First-principles data

Formula  System  Theory  Remark  Fragmentation energy into adsorbed clusters of 3 and 2 atoms [eV]
Ir_5 cluster on monolayer WS2  lowest total energy among the structures sampled, no cluster-surface reaction  rev-vdW-DF2  the same calculation in r2SCAN+rVV10 missed its lab check; rests on an intact structure that is metastable against reacting with the surface  4.47
Rh_5 cluster on monolayer MoSe2  lowest total energy among the structures sampled, no cluster-surface reaction  r2SCAN+rVV10  this method missed its lab check; rests on an intact structure that is metastable against reacting with the surface  2.21
5-atom copper cluster supported on monolayer PtSe2 in the 1T phase  lowest total energy among the structures sampled, no cluster-surface reaction  r2SCAN+rVV10  this method missed its lab check; rests on an intact structure that is metastable against reacting with the surface; the flat form isn't level  1.60
Rh_5 cluster on monolayer MoTe2  lowest total energy among the structures sampled, no cluster-surface reaction  PBEsol  the same calculation in r2SCAN+rVV10 missed its lab check; rests on an intact structure that is metastable against reacting with the surface  0.71